DFT results

At the DFT-HSE06 level, Te on O's site in α-quartz SiO2 (space group P3221) (charge +1, spin 1/2, about C1 symmetry, nucleus: O with 2 Si at 1.61 to 1.62 Å, 2.97 Å from the atom with the most spin) shows a net p spin on the atom (in its PAW sphere) of 0.009 electrons.

At the r2SCAN molecular dynamics level, one impact of a neutral 25 eV Kr atom on molybdenum (110) with 0.5 monolayer of adsorbed oxygen in threefold hollow sites, forming a (2×1) superstructure (incident along the normal, on a line that passes 0.97 Å from Mo 0.1 Å below the top and 1.70 Å from Mo at the top, slab at 0 K, depths below the host's highest atom, negative above it) (remark: one trajectory, not a mean) shows a distance from the projectile to its nearest atom (at 1.3 fs) of 3.85 Å, a distance from the projectile to its nearest atom (at 9.8 fs) of 3.37 Å, a distance from the projectile to its nearest atom (at 18.4 fs) of 2.96 Å, a distance from the projectile to its nearest atom (at 27.1 fs) of 2.45 Å, a distance from the projectile to its nearest atom (at 36.3 fs) of 1.92 Å and a distance from the projectile to its nearest atom (at 40.7 fs) of 1.80 Å.

At the DFT-r2SCAN level, a Fe$_{\mathrm{i}}$ center in alpha-quartz GeO$_2$ (space group P3$_1$21, No. 152) (remark: a lower state may be missing) shows a unpaired electrons (charge +3) of 5, a unpaired electrons (charge +2) of 4, a unpaired electrons (charge +1) of 3, a local moment on the Fe atom (charge +3, in its PAW sphere) of 4.11 μB, a local moment on the Fe atom (charge +2, in its PAW sphere) of 3.63 μB and a local moment on the Fe atom (charge +1, in its PAW sphere) of 3.21 μB.

According to PBEsol (partly with r2SCAN force constants) + T-matrix and Boltzmann transport, a Hf$_{\mathrm{Al}}$ center in AlSb (charge state +1, free-carrier scattering neglected, defect concentration 1 × 10²⁰ cm⁻³) (remark: the same calculation in r2SCAN missed its lab check on dopants that give free carriers) has a mean phonon-defect scattering rate from the mass change alone (0.5 THz) of 0.15 ns⁻¹, a mean phonon-defect scattering rate from the mass change alone (1 THz) of 7.1 ns⁻¹, a mean phonon-defect scattering rate from the mass change alone (1.5 THz) of 69 ns⁻¹, a mean phonon-defect scattering rate from the mass change alone (2 THz) of 25 ns⁻¹ and a mean phonon-defect scattering rate from the mass change alone (3 THz) of 8.0 ns⁻¹.

At the DFT-PBEsol level, Be-substituted m-phase Hf$_{0.5}$Zr$_{0.5}$O$_2$ (P21/c) with a Be cation fraction of 3.12% and a compensating O-vacancy fraction of 1.56% (polar-phase (111) in-plane lattice, ε$_∥$ = 0%, this phase in its lowest-energy epitaxial orientation, single quasirandom Zr$_{16}$Hf$_{15}$BeO$_{63}$ supercell) (remark: not checked against measurements; the monoclinic phase is strongly distorted) shows an energy relative to the polar Pca21 film of 29.6 meV per formula unit.

At the rev-vdW-DF2 level, the reaction CH4* → CH3* + H* on Ru/Si-terminated CsCl-type RuSi(110) precovered with 8.2 CH3 per nm² (simulation cell of 0.97 nm² in the surface plane) (remark: this method missed its lab check on clean surfaces' barriers; the surface itself rearranges; the barrier may be too high, as the path starts above the reactants' lowest state; the layer rearranges into a higher form than its reference, and a lower one may exist) shows an activation barrier from the adsorbed reactant of 1.99 eV.

According to r2SCAN ΔSCF on r2SCAN+rVV10 geometries, an N atom (bonded to 2 C and Hf, and to Al of the surface; one of 2 alike) of intact adsorbed Hf(NMe2)4 on AlN(0001) slab with three F adatoms per four first-layer Al atoms (coverage 1.00 × 10¹⁴ cm⁻²) (remark: its lab check passed, but had no case like this; the slab has an unscreened polarization field; partly dissociated, with a bond stretched by over 18%; a bond of the surface opens) has a final-state (screening) part of the N 1s shift (relative to the substrate's own line) of 0.31 eV.

According to LAK on r2SCAN geometries, a Zn atom (bonded to 3 O and 1 H; to 4 O without the defect; 1.79 Å from the defect) at an O vacancy holding one H (charge +1; as H on metal; the missing O was bonded to 1 Ga and 2 Zn; nearest metals Ga at 1.8 Å, Zn at 1.9 Å, Zn at 2.4 Å, Zn at 3.3 Å and Zn at 3.6 Å) in a-Ga-Zn-O (cation ratio Ga:Zn = 1:5) (remark: such values missed their lab check; a learned potential made the glass; the sign means little, as η is near 1) has a quadrupole coupling C_Q of ⁶⁷Zn of -18.9 MHz.

According to ωB97M-V/SMD//B3LYP-D4 with no outer waters, [Sr(C$_2$H$_3$O$_2$)(OH)(H$_2$O)$_6$](aq) (distorted capped square antiprismatic, singlet, ligand bound by 2 carboxyl O; ligand, in any protonation state: acetate) has a Wiberg bond order from Sr to the ligand's carboxyl O of 0.06, a lowest Wiberg bond order from Sr to water of 0.04 and a highest Wiberg bond order from Sr to water of 0.05.

At the RPBE//rev-vdW-DF2 level, SiH$_3$N(CH$_3$)$_2$* dissociation to SiH$_2$N(CH$_3$)$_2$* and H* on N(CH$_3$)$_2$-precovered (3.7 nm⁻²), Si-terminated C54-TiSi$_2$(111) (simulation cell of 1.36 nm² in the surface plane) (remark: the layer rearranges into a higher form than its reference, and a lower one may exist; it binds differently on the clean surface) shows an energy of the transition state less that on the clean surface, both relative to the gas of 1.58 eV.

At the r2SCAN ΔSCF level, the O atom (of those within 4 Å) whose 1s level changes most at an O vacancy holding one H (charge +1) in amorphous 2:3:1 indium-gallium-zinc oxide (remark: not checked against measurements; a learned potential made the glass; some sites include a lasting rearrangement of the glass) shows a scatter (1σ) of the core-level O 1s binding-energy shift (over 24 sites) of 0.34 eV.

At the r2SCAN+rVV10 on r2SCAN geometries level, an interstitial Ag atom in porous organosilicate glass (SiCOH) with two methyls per three Si atoms (charge state 0, averaged over cells) (remark: not checked against measurements; the glass is a bond-switching model) shows a barrier to migrate 10 Å from its lowest site of 0.18 eV.